Simulation summary

When monoclinic Bi3 Sb1 Se1 Te5(010) in Cm (8.6 Å thick film) is calculated with PBEsol+D3, the electron affinity (EA) is 4.3 eV. We ran PET-OMat-S (machine-learned potential) on monoclinic Bi1 Sb3 Se1 Te5(010) in Cm (6.4 Å thick film) and found that its surface formation energy is 0.3 J/m^2. When the (100) surface of SiGe in Pnma (16.3 Å film, hydrogen-capped) is calculated with HSE06, the electron affinity (EA) is 3.5 eV. When TiZrO4 in I-4m2 is calculated with PBEsol, the highest Γ-point phonon frequency of the simulation cell is 831.0 cm⁻¹. When a nanosheet of Ge1 S4 Se4 Ti3 is calculated with PBEsol (remark: doubtful), the workfunction is 5.6 eV. When the (11-20) surface of NiAl7 in P-6m2 (7.1 Å film) is calculated with EAM (force field), the surface formation energy is 1.1 J/m^2. When a V_O× center in orthorhombic Cu1 Li2 O2 in Immm (calculated in a cell of 25 atoms) is calculated with PBE (remark: doubtful), the density of states within about 0.4 eV of the Fermi energy is 0.328 states/eV per atom. We ran RPBE on tetragonal Cr2 O6 V1(001) in P42/mnm (4.3 Å thick film) and found that its workfunction is 4.3 eV. When Fe2CoNi in P4/mmm is calculated with PBEsol, the density of states within about 0.2 eV of the Fermi energy is 1.409 states/eV per atom, the mean Fermi speed is 2.397 10⁵ m/s, the spin polarisation near the Fermi level is 36.73 % and the max. atomic spin moment m_s is 2.001 μ_B. When orthorhombic ordered Sn0.5Si0.5O2 in Pmn21 is calculated with PBEsol, the formation energy from the elements is -2.2 eV atom⁻¹. We ran MACE-MPA-0 (machine-learned potential) on a C_Ge× center (next to 4 Ge) in tetragonal C1 Ge3 in P-4m2 (germanium-rich, 32 atoms/cell) (remark: doubtful: it relaxed to a cell whose proportions differ from the given one's by over 8%) and found that its E_f is -0.5 eV. We ran PBE+D3(BJ) on a nanosheet of orthorhombic Br1 Cl1 O1 V1 in Imm2 (3L) and found that its nearest-neighbor distance averaged over all atoms is 2.133 Å, its geometric thickness (center to center of the outermost atoms) is 15.78 Å and its mean interlayer distance is 6.167 Å. We ran PBE on orthorhombic ordered Sc0.5Al0.25In0.25N in Pmmm and found that its average electron effective mass is 0.28 m₀. When a thin film exposing the (111) face of Au (approximately 13 Å thick, with Ti on the outermost Au sites) is calculated with PBEsol (remark: doubtful), the density of states within about 0.2 eV of the Fermi energy is 0.715 states/eV per atom. When a nanosheet of trigonal Se1 Te1 Zr1 in P3m1 (1-layer) is calculated with vdW-DF-C09, the energy of cleavage is 0.4 J/m^2. When tetragonal Gd1 N2 Y1(110) in P4/mmm (9.8 Å thick film) is calculated with PBEsol, the surface formation energy is 1.1 J/m^2. We ran PBE on an As_S center in a sheet of S1 Se1 Ti1 (dopant: As, 25%) (remark: doubtful: the average over energy may be far from the value at the Fermi level itself, and can even change the other way) and found that its density of states within about 0.4 eV of the Fermi energy is 0.310 states/eV per atom. We ran PBE on Ga substituting for Si in willemite-II Si3N4 in I-43d (1 in 12) and found that its lattice parameter along the a axis is 6.536 Å, its mean distance between the dopant and its 4 nearest neighbours is 1.919 Å and its ΔV_atom/V_atom is 2.240 %. We ran r²SCAN on monoclinic ordered Cd0.25Zn0.75O in Pm and found that its lattice parameter along the a axis is 5.370 Å, its cell parameter along the b axis is 3.305 Å and its c-axis lattice parameter is 5.823 Å. We ran PBE on tetragonal ordered Ba2Zr0.5Ti0.5SnO6 in I4/mmm and found that its shear modulus (VRH average) is 92.10 GPa, its Young's modulus (Voigt–Reuss–Hill average) is 228.2 GPa, its highest Γ-point phonon frequency of the simulation cell is 722.5 cm⁻¹ and its mixing energy relative to Ba2TiSnO6 and Ba2ZrSnO6 in the P4/mmm structure is -1.484 meV per atom. We ran PBE on the (100) surface of RhPd2 in C2/m (20.2 Å film) and found that its surface formation energy is 1.7 J/m^2. We ran LDA on cubic ZnS(110) (7.6 Å thick film) (remark: doubtful: it includes the strain energy of another functional's geometry) and found that its surface formation energy is 0.8 J/m^2. When trigonal Pb3 S2 Se1(11-20) in P-3m1 (8.4 Å thick film) is calculated with WC (remark: doubtful: it includes the strain energy of another functional's geometry), the surface formation energy is 0.4 J/m^2. When the (10-10) surface of wurtzite MgTe in P63mc (12.0 Å film) is calculated with r²SCAN (remark: doubtful: it includes the strain energy of another functional's geometry), the surface formation energy is 0.4 J/m^2.